Sc2PBi (P63/mmc) by DFT-PBEsol -> density of states within about 0.2 eV of the Fermi energy 0.661 states/eV per atom
ZnNiCoGe (I-4m2) by DFT (r2SCAN) -> density of states within about 0.2 eV of the Fermi energy 0.530 states/eV per atom, average Fermi velocity 4.389 10⁵ m/s
Sc2PdCuAl4 (Amm2), on the lattice of Y2PdCuAl4 by DFT (r2SCAN) -> density of states within about 0.2 eV of the Fermi energy 0.318 states/eV per atom
L12 Ni3Mn by HISS (remark: doubtful: the run may have ended in a false, metastable or unconverged electronic or spin state) -> density of states within about 0.2 eV of the Fermi energy 0.286 states/eV per atom, spin polarisation near the Fermi level -25.33 %
CuAg2Nb (P4/mmm) by DFT-PBEsol -> density of states within about 0.2 eV of the Fermi energy 1.224 states/eV per atom, average Fermi velocity 2.232 10⁵ m/s, spin polarisation near the Fermi level -11.11 %, largest atomic spin magnetic moment 0.659 μB, direction-averaged ωp 3.686 eV, intraband plasma frequency ωp (E ∥ ab) 4.257 eV
Zr2Se3Te (P3m1), on the lattice of Pt2Se3Te by BEEF-vdW -> density of states within about 0.2 eV of the Fermi energy 0.243 states/eV per atom
SnZn2PdBa (Imm2), at 2 GPa by DFT-PBEsol -> density of states within about 0.2 eV of the Fermi energy 0.404 states/eV per atom
HfTiN2 (Pmma) by DFT (LDA) -> density of states within about 0.2 eV of the Fermi energy 0.338 states/eV per atom
AgAl (Cmcm) by OFR2 -> density of states within about 0.2 eV of the Fermi energy 0.244 states/eV per atom
MnRuZn4 (P4/mmm) by DFT (LDA) -> density of states within about 0.2 eV of the Fermi energy 0.587 states/eV per atom, spin polarisation near the Fermi level -16.14 %, largest atomic spin magnetic moment 2.340 μB
PtRhMo4Nb2 (Pmmm) by hybrid DFT (HSE06) -> density of states within about 0.2 eV of the Fermi energy 1.089 states/eV per atom
CoAl4 (R-3m) by HISS -> density of states within about 0.2 eV of the Fermi energy 0.256 states/eV per atom, spin polarisation near the Fermi level -7.25 %, largest atomic spin magnetic moment 1.742 μB
Sn3Ge3Si4 (R3m) by DFT-PBEsol -> density of states within about 0.2 eV of the Fermi energy 0.080 states/eV per atom
Mo2Co3Ag (P-6m2), on the lattice of Mo2Co3Ni by AM05 -> density of states within about 0.2 eV of the Fermi energy 0.943 states/eV per atom
AlCuNi2 (P4/mmm) by DFT-PBEsol -> density of states within about 0.2 eV of the Fermi energy 0.270 states/eV per atom, average Fermi velocity 4.286 10⁵ m/s, Voigt–Reuss–Hill shear modulus 91.48 GPa, polycrystalline Young's modulus (Hill) 236.3 GPa, elastic modulus C11 277.9 GPa, elastic modulus C12 125.4 GPa
ScRh3 (P63/mmc) by OFR2 -> density of states within about 0.2 eV of the Fermi energy 0.753 states/eV per atom
Zr3HfN4 (Pmmm) by HSE12s -> density of states within about 0.2 eV of the Fermi energy 0.278 states/eV per atom
SnTiBa2S6 (Fm-3m) by DFT (r2SCAN) -> density of states within about 0.2 eV of the Fermi energy 0.184 states/eV per atom
Al3BN2Sb2 (Cm) by rSCAN -> density of states within about 0.2 eV of the Fermi energy 0.207 states/eV per atom
HgAgSbO4 (I-4) by TM -> density of states within about 0.2 eV of the Fermi energy 0.143 states/eV per atom
InAgPtMg (F-43m) by SG4 -> density of states within about 0.2 eV of the Fermi energy 0.291 states/eV per atom, average Fermi velocity 11.63 10⁵ m/s, direction-averaged ωp 7.751 eV, bulk resistivity × MFP, directional mean 9.572 10⁻¹⁶ Ω m²
ZnAu5Sr (I-4m2) by hybrid DFT (HSE06) (remark: doubtful) -> density of states within about 0.2 eV of the Fermi energy 0.348 states/eV per atom
AlCuLu (P6_3mc), on the lattice of LuCuSn by DFT (r2SCAN) -> density of states within about 0.2 eV of the Fermi energy 0.526 states/eV per atom, direction-averaged ωp 5.488 eV, intraband plasma frequency ωp (E ∥ ab) 4.609 eV, Drude plasma frequency for light polarized along c 6.919 eV, bulk resistivity × MFP, directional mean 11.62 10⁻¹⁶ Ω m², in-plane ρλ product 15.86 10⁻¹⁶ Ω m²
MoHfSe3Te (P3m1) by rSCAN -> density of states within about 0.2 eV of the Fermi energy 0.286 states/eV per atom
SnY (Cmcm) by hybrid DFT (HSE06) -> density of states within about 0.2 eV of the Fermi energy 0.437 states/eV per atom, average Fermi velocity 5.648 10⁵ m/s
RhIrPb2N2 (Pmmm) by vdW-DF -> density of states within about 0.2 eV of the Fermi energy 0.389 states/eV per atom
PdMgTe (F-43m) by DFT-PBEsol -> density of states within about 0.2 eV of the Fermi energy 0.090 states/eV per atom, Voigt–Reuss–Hill shear modulus 25.79 GPa, polycrystalline Young's modulus (Hill) 70.28 GPa, elastic modulus C11 110.4 GPa, elastic modulus C12 72.50 GPa, elastic modulus C44 31.70 GPa
LaYMo2B2N2 (P4mm) by DFT (r2SCAN) -> density of states within about 0.2 eV of the Fermi energy 0.205 states/eV per atom
TiSn (I4/mmm) by DFT (LDA) -> density of states within about 0.2 eV of the Fermi energy 0.988 states/eV per atom, average Fermi velocity 3.094 10⁵ m/s
PtNb2 (P4/nmm) by hybrid DFT (HSE06) -> density of states within about 0.2 eV of the Fermi energy 0.631 states/eV per atom
MnCuGdGe2 (I-4m2), -3.6% biaxial strain in the (100) plane, other dimensions held by PBEsol+U -> density of states within about 0.2 eV of the Fermi energy 0.529 states/eV per atom, spin polarisation near the Fermi level -23.40 %, largest atomic spin magnetic moment 6.958 μB
InRh2Y2 (Immm) by r2SCAN+rVV10 -> density of states within about 0.2 eV of the Fermi energy 0.576 states/eV per atom